DFT results

[r²SCAN+rVV10] F2 adsorbed on bare Rh(111), coverage 1.01 per nm², reacted: split into 2 × F (on Rh), 1 F-F bond opened: Σq_Bader over the original adsorbate atoms = -1.28 e, ΔWF on adsorption = 0.33 eV
[ωB97M(2)//PBE0-D3(BJ)] gas-phase reaction La(OtBu)3 + NH3 → La(NH2)(OtBu)2 + tBuOH (remark: not checked against measurements; the saddle lies below the separated products; the reactants first form a complex; the barrier from the reactants' complex may be much higher): Δ‡H (one step, 298 K, from separated reactants) = -6.6 kJ mol⁻¹
[r2SCAN] wurtzite ZnO (space group P63mc), F on O's site next to Li on Zn's site, in its lowest form at each charge (remark: not checked against measurements): V_rel (q = 0) = 0.0 Å3, strain derivative of the formation energy in charge state 0 under tensile biaxial strain in the (001) plane = -9 meV/%, strain derivative of the defect formation energy for uniaxial stress along [100] (tensile strain positive), charge state 0, minimum over defect orientations = -5 meV/%, strain derivative of the defect formation energy for uniaxial stress along [100] (tensile strain positive), charge state 0, maximum over defect orientations = 2 meV/%
[a collision-limit estimate on ωB97M(2)//PBE0-D3(BJ)] gas-phase reaction S(OiPr)2 → S(OiPr) + OiPr (remark: not checked against measurements): log10(k∞,max/s⁻¹) at 200 °C = -10.0, log10(k∞,max/s⁻¹) at 300 °C = -4.6, log10(k∞,max/s⁻¹) at 400 °C = -0.9
[ωB97M-V with measured sublimation enthalpies] reaction MoH2(EtCp)2(g) + 2 (CH3)2NNH2(g) → Mo(s) + 2 CH3NCH2(g) + 6 C2H4(g) + 2 HCN(g) (remark: this method missed its lab check): 298 K reaction enthalpy = 4.43 eV
[HSE06 on r²SCAN geometries] non-crystalline In–Ga–Zn oxide with [In]:[Ga]:[Zn] = 5:1:6, Zn atom (bonded to 4 O at 1.90 to 2.04 Å) (the higher in coupling of 2 such), defect-free, melt-quenched sample 4 (remark: such values missed their lab check; a learned potential made the glass): ⁶⁷Zn quadrupolar coupling constant C_Q = 23.5 MHz
[r²SCAN+rVV10] MgSiO3 (amorphous), reaction Si-O + H2O → Si-OH + H-O of one molecule with one Si-O bond, at one 1.71 Å bond picked for a low product, with the attacked Si bonded to 4 O, and the leaving O to 2 Si and 1 Mg at angles of 112° and 112° to the bond, in the product (remark: a learned potential made the glass; other bonds change too): net Bader charge of the silicon atom under attack = 3.22 e, partial charge (Bader) on the leaving O = -1.48 e, Bader charge of the oxygen from the molecule = -1.55 e, Bader charge on the transferred H atom = 0.64 e
[r²SCAN on r²SCAN+rVV10 geometries] hydroxylated monoclinic ZrO2(-111), with 4.5 bridging OH per nm², C atom (in C3H9Si; bonded to 3 H and Si; one of 3 alike) of the adsorbed product of the step O-H* + SiMe3(NMe2) → O-SiMe3* + HNMe2, coverage 0.75 per nm² (remark: the product may have lower forms): ground-state q_Bader(C) = -0.77 e, Bader charge on core-ionised C, counting the hole's positive charge = -1.43 e, ΔN_Bader of the adsorbate (core-hole state minus ground state, overestimates charge transfer) = 0.10
[ωB97X-D3(BJ)] transition state for the protolysis reaction IrF6 + CH3CH(CH3)OH → Ir(CH3CH(CH3)O)F5 + HF in the gas phase, quartet path: abs(ν_imag) = 148 cm⁻¹, sum of Hirshfeld charges on the atoms of the first reactant = -0.38 e, integrated spin density on the atoms of reactant 1 = 1.98
[HSE06 (partly with r²SCAN force constants) + T-matrix and Boltzmann transport] α-Al2O3 (space group R-3c), Hf on Al's site, charge +1, no free-carrier scattering, 1e20 defects/cm³ (remark: the same calculation in r2SCAN missed its lab check on dopants that give free carriers; the defect's scattering is probably a little low; may not be converged in the phonon mesh): κ_L (⊥ c, 300 K) = 25.1 W m⁻¹ K⁻¹, c-axis lattice thermal conductivity κ_L at 300 K = 25.9 W m⁻¹ K⁻¹
[ωB97M(2)//PBE0-D3(BJ)] gas-phase reaction Mo(iPr)F5 → MoF5 + iPr: reaction enthalpy for bond cleavage at 298 K = 115.3 kJ mol⁻¹
[r²SCAN on HSE06 geometries] wurtzite AlN, hydrogen in an interstitial position, q = 0, S = 1/2, approximately C_3v symmetry (remark: this charge is never the stable one): integrated spin density summed over all Al sites = 0.07 electrons, integrated spin density summed over all H sites = 0.53 electrons, integrated spin density summed over all N sites = 0.40 electrons
[DD-RSH-CAM] CaF2 (space group Fm-3m), gallium on the calcium site (remark: the host's gap may be too wide; this method missed its lab check): trap level E_t − E_v (+/-) = 8.98 eV, trap depth E_c − E_t (+/-) = 4.36 eV
[B2GP-PLYP-D3(BJ)//ωB97X-D3(BJ)] gas-phase dissociative ionization e⁻ + SiH(OMe)3 → SiH(OMe)2⁺ + OCH3 + 2 e⁻ (remark: not checked against measurements): thermochemical onset at 0 K = 11.45 eV
[rev-vdW-DF2] In_4 on the (101) surface of α-cristobalite SiO2 bearing 4.9 F atoms per nm², putative global minimum, unreacted with the surface (remark: the same calculation in r2SCAN+rVV10 missed its lab check; rests on an intact structure that is metastable against reacting with the surface): adatom detachment energy (one atom, final state an isolated adatom) = 1.76 eV
[rev-vdW-DF2 on r²SCAN+rVV10 geometries] hydrogenated amorphous silicon-carbon alloy (a-SiC:H) with 42 at.% H (model composition Si40C44H60), reaction Si-C + HF → Si-F + H-C of one molecule with one Si-C bond, at one 1.91 Å bond picked for a low product, with the attacked Si bonded to 1 H and 3 C, and the leaving C to 1 H and 3 Si at angles of 101°, 103° and 131° to the bond (remark: barely checked against measurements; the glass is a bond-switching model; probably about 0.2 eV too low, to judge by coupled cluster on molecules): relative TS energy ΔE_TS (w.r.t. the gas-phase reactant and guest-free glass) = 1.14 eV, E_act with respect to the molecule's most favorable state next to the bond = 1.35 eV
[LAK] TlPd2 (space group Pnma), r2SCAN-optimized geometry with lattice parameters b < a < c: average carrier speed at the Fermi level = 6.93 ×10⁵ m/s
[optB88-vdW//r²SCAN+rVV10] bare Cu(111), reaction Hf(OtBu)4 → Hf(OtBu)3* + OtBu* (Hf(OtBu)4 = tetrakis(tert-butoxo)hafnium) at a full inhibitor layer of aniline (bound by aniline → C6H6N* + ½ H2; 5.4 per nm²), less one molecule per cell,, 1.48 nm² cell (remark: not checked against measurements; a surface atom is drawn up, over an unknown barrier; from a constrained structure, not a true saddle; the inhibitors move aside, over an unknown barrier): saddle-point energy relative to the isolated reactants = 2.94 eV, reaction barrier from the adsorbed state = 4.11 eV, inhibitor-induced shift in transition-state energy (inhibited minus uninhibited surface, each at its best site) = 3.70 eV
[r2SCAN] non-crystalline In–Ga–Zn oxide with [In]:[Ga]:[Zn] = 1:2:1, O atom (bonded to 1 In, 1 Ga and 1 Zn; 2.88 Å from the defect) at an O vacancy holding two H (charge +2; as one H on metal and a hydroxyl; the missing O was bonded to 1 In, 2 Ga and 1 Zn; nearest metals Ga at 1.7 Å, Ga at 2.2 Å, In at 2.4 Å, Zn at 2.5 Å and Zn at 3.6 Å) (remark: such values missed their lab check; a learned potential made the glass; the sign means little, as η is near 1): nuclear quadrupole coupling constant C_Q of ¹⁷O = 4.72 MHz, EFG tensor asymmetry = 0.97
[RPBE//rev-vdW-DF2] an adlayer of atomic N on Si-terminated MnP-type RhSi(011) (axes b < a < c), 1.58 nm² cell (remark: not checked against measurements; the surface itself rearranges; at best metastable in rev-vdW-DF2; may be far too high, as forms that rebuild the surface were set aside): average formation energy per adsorbate with respect to N2 gas, 12.6 adsorbates/nm² = 1.07 eV
[HSE06] beta-Si3N4 (space group P63/m), S on N's site, in its lowest form at each charge (remark: not checked against measurements): change in charged-state formation energy at E_F = VBM, q = -3, hydrostatic ΔV/V = -1.5% = 38 meV, change in charged-state formation energy at E_F = VBM, q = -3, hydrostatic ΔV/V = +1.5% = -57 meV, change in defect formation energy at -2% biaxial strain in the (001) plane for charge state -3, with the Fermi level at the VBM = -478 meV, change in defect formation energy at +2% biaxial strain in the (001) plane for charge state -3, with the Fermi level at the VBM = 353 meV, change in defect formation energy at -1% strain under uniaxial stress along [100] for charge state -3, most favorable orientation, Fermi level at the VBM = -125 meV, change in defect formation energy at +1% strain under uniaxial stress along [100] for charge state -3, most favorable orientation, Fermi level at the VBM = -4 meV
[ωB97M-V//ωB97X-D3(BJ)] addition channel of the gas-phase MoO2F2 + Si2H6 reaction leading to MoO(SiH3O)(SiH3)F2 (remark: not checked against measurements): ΔH of reaction at 298 K = -70.7 kJ mol⁻¹, reaction free energy ΔG at 100 °C and 1 bar = -15.5 kJ mol⁻¹, reaction free energy ΔG at 200 °C and 1 bar = 0.1 kJ mol⁻¹, reaction free energy ΔG at 300 °C and 1 bar = 15.6 kJ mol⁻¹, reaction free energy ΔG at 400 °C and 1 bar = 31.0 kJ mol⁻¹
[transition-state theory on HSE06-D3(BJ)//r²SCAN+rVV10] amorphous WO3 with an OH density of 4.1 nm⁻², as a model of native W oxide, reaction HfI4 → HfI3* + I*, surface cell area 1.46 nm², p = 10 Pa (remark: r2SCAN+rVV10 missed its lab check on sticking probabilities; from a constrained structure, not a true saddle; one patch of a glass that a learned potential made; the product can fall back, so it assumes a further step that takes 1 s; with estimated vibrations): log10 of the net rate per site in s⁻¹ at 150 °C, ignoring competing reactions = -1.6, log10 of the net rate per site in s⁻¹ at 250 °C, ignoring competing reactions = -1.5, log10 of the net rate per site in s⁻¹ at 350 °C, ignoring competing reactions = -2.7, log10 of the net rate per site in s⁻¹ at 450 °C, ignoring competing reactions = -4.4
[LAK on r²SCAN geometries] non-crystalline In–Ga–Zn oxide with [In]:[Ga]:[Zn] = 4:1:1, O atom (bonded to 4 In; 3.62 Å from the defect) at interstitial H (charge -1; as a hydroxyl; nearest metals Ga at 2.4 Å, In at 2.6 Å, In at 2.7 Å, In at 2.8 Å and In at 3.2 Å) (remark: such values missed their lab check; a learned potential made the glass; metals trap two of the electrons, and in HSE06 such forms are almost never as stable as charge +1; includes a lasting rearrangement of the glass): nuclear quadrupole coupling constant C_Q of ¹⁷O = -2.10 MHz